We ran DFT (PBEsol) on ordered Mg$_{0.4}$Cd$_{0.2}$Zn$_{0.4}$O in R3m and found that its lattice constant a is 3.281 Å and its lattice constant c is 40.70 Å.
When ZnPb in Pm-3m is calculated with r2SCAN meta-GGA, the lattice constant a is 3.611 Å.
We ran DFT (PBE) on Al substituting for Pb in PbTiO3 in P-1 (1 in 8) and found that its lattice constant a is 3.760 Å, its lattice constant b is 9.199 Å, its lattice constant c is 8.973 Å, its mean distance from the doped site to its 5 nearest neighbours is 1.902 Å and its change in volume per atom is -2.723 %.
We ran r2SCAN meta-GGA on PtCuAl$_4$ in R$\bar{3}$m and found that its lattice constant a is 4.118 Å and its lattice constant c is 20.20 Å.
We ran DFT (PBE) on ordered CuGa$_{0.5}$Al$_{0.5}$Se$_2$ in I$\bar{4}$ and found that its lattice constant a is 5.658 Å and its lattice constant c is 11.18 Å.
When ordered ZnS$_{0.5}$Se$_{0.5}$ in P3m1 is calculated with DFT (PBEsol), the lattice constant a is 3.878 Å, the lattice constant c is 6.375 Å, the density is 4.836 g/cm³, the mean distance to the nearest neighbour is 2.350 Å and the shortest distance between two atoms is 2.319 Å.
When Al5PAs4 in I-4 is calculated with DFT (PBEsol), the lattice constant a is 8.920 Å and the lattice constant c is 5.642 Å.
When Zr at a substitutional site ($\mathrm{Zr_{Ta}}$) in Ta in Im$\bar{3}$m (1 in every 32 substituted) is calculated with DFT (PBE), the lattice constant a is 3.327 Å, the mean distance from the doped site to its 8 nearest neighbours is 2.926 Å and the change in volume per atom is 0.618 %.
We ran DFT (PBE) on ordered Sn$_{0.5}$Ge$_{0.25}$Si$_{0.25}$ in P3m1 and found that its lattice constant a is 4.291 Å and its lattice constant c is 7.243 Å.
We ran DFT (PBE) on AgCu$_2$Al in P3m1 and found that its lattice constant a is 2.793 Å and its lattice constant c is 8.574 Å.
When Bi substituting for Pt (site 1 of 5) in Pt5S2Se8 in P1 (1 in 10) is calculated with rVV10, the lattice constant a is 3.809 Å, the lattice constant b is 5.232 Å, the lattice constant c is 16.63 Å, the mean distance from the doped site to its 6 nearest neighbours is 2.851 Å and the change in volume per atom is 3.169 %.
We ran DFT-LDA on a Hf atom occupying a Ti lattice site ($\mathrm{Hf_{Ti}}$) in TiW in Cmmm (doped with 25% hafnium) and found that its lattice constant a is 3.139 Å, its lattice constant b is 4.527 Å, its lattice constant c is 4.449 Å, its mean distance from the doped site to its 8 nearest neighbours is 2.738 Å and its change in volume per atom is 3.473 %.
We ran DFT (PBE) on a 2D sheet of BiSbTe$_3$ and found that its lattice constant a is 4.366 Å, its lattice constant b is 7.575 Å and its height between the outermost atoms is 7.509 Å.
When alpha-quartz SiO2 in P3121 is calculated with DFT (PBE), the lattice constant a is 5.029 Å, the lattice constant c is 5.518 Å, the density is 2.476 g/cm³, the mean distance to the nearest neighbour is 1.625 Å and the shortest distance between two atoms is 1.625 Å. When it is measured, a = 4.91, c = 5.394 Å (quartz) and the density is 2.65 g/cm³ (β-quartz (low-temperature, trigonal), 298 K).
We ran rVV10 on InGaNSb in Cm and found that its lattice constant a is 17.80 Å, its lattice constant b is 3.342 Å, its lattice constant c is 5.919 Å, its density is 6.147 g/cm³, its mean distance to the nearest neighbour is 2.234 Å and its β of the conventional cell is 100.6 °.
We ran DFT (PBE) on TiSiO$_4$ in Cmmm and found that its lattice constant a is 6.294 Å, its lattice constant b is 6.360 Å, its lattice constant c is 2.802 Å, its density is 4.143 g/cm³, its mean distance to the nearest neighbour is 1.840 Å and its shortest distance between two atoms is 1.819 Å.